DFT results

Calculations on Sb on Si's site in alpha-quartz SiO2 (space group P3221) (charge -1, atom: O with 1 Si at 1.59 Å and 1 Sb at 1.98 Å, 2.0 Å from the defect) with PBEsol ΔSCF on r2SCAN geometries (remark: such values missed their lab check) yield an O 1s XPS chemical shift relative to the defect-free host of -2.30 eV.
With HSE06 ΔSCF on r2SCAN geometries, we obtain for an O atom (neighbours Zn at 2.09 Å (which has 5 O), In at 2.14 Å (5 O), In at 2.15 Å (4 O), In at 2.15 Å (5 O); 2.48 Å from the defect) at an O vacancy holding two H (charge 0; as two H on metals; the missing O was bonded to 3 In and 1 Zn; nearest metals Zn at 1.9 Å, In at 2.2 Å, In at 2.2 Å, In at 2.3 Å and Zn at 3.0 Å) in glassy InGaZnO$_{4}$ (remark: not checked against measurements; a learned potential made the glass) an O 1s chemical shift in binding energy, referenced to the average of all O sites in the defect-free film of 0.20 eV.